crystal & space group & theory & result & experiment \\
\hline
orthorhombic CaMn$_2$O$_4$ & Pbcm & r2SCAN+U & density 4.64 g/cm³; energy above competing phases -47 meV/atom & density 4.64 g/cm³ (marokite, single crystal) \\
RbSr3Ge2Ta2O12 & Pn-3m & DFT-r2SCAN & largest atomic moment 0.20 μB; magnetisation 0.05 T; size of the spin polarisation at Fermi level 93 %; lead of parallel spins over the best other order 4.3 meV per magnetic atom & - \\
diyttrium carbide electride & R$\bar{3}$m & r2SCAN+rVV10 & density 4.58 g/cm³; energy above competing phases -66 meV/atom; cohesive energy 5.89 eV/atom; states at Fermi level 0.41 per eV per atom & - \\
NiTh2O4 & P-3m1 & DFT-r2SCAN & volume 14.3 Å³ per atom & - \\